Crystal & Space group & Theory & Density of states within about 0.4 eV of the Fermi level [states/eV per atom] \\
\hline
SrMg$_{2}$In$_{6}$ & Immm, orthorhombic & r2SCAN meta-GGA & 0.320 \\